Calculated properties

* clean Si(001)-2×1, band of the Ge-H stretch of GeH bonded to Ge and two Si (one mode per cell) at the reacting site after the step PH3(g) → PH2* + H* (at the two atoms of one dimer (bare Ge and bare Ge)), 2.4 nm² cell: PBEsol (remark: the product may have lower forms) harmonic vibrational wavenumber ν̃ 2015 cm-1
* amorphous SiO2 surface carrying 4.1 × 10¹⁴ OH/cm², band of the symmetric C-H stretch of CH3 bonded to O (2 modes per cell) at the reacting site after the step O-H* + SiPh(OMe)3 → O-SiPh(OMe)2* + MeOH, supercell cross-section 1.5 nm²: r2SCAN+rVV10 (remark: such values missed their lab check in r2SCAN+rVV10; one small patch, and a learned potential made the glass; the product may have lower forms) intensity-weighted ⟨ν̃_harm⟩ 2998 cm-1, Morse-estimated fundamental ν01 2866 cm-1, harmonic band position after H → D exchange 2148 cm-1